Computed values

compound	space group	case	theory	electron affinity [eV]
Al2O3	-	(0001) film, about 9 Å thick, with Sc for the outermost Al	GGA-PBEsol	1.04
PbMgSe2 (11-20)	No. 166	slab thickness = 4.1 Å	HSE06@PBE	2.77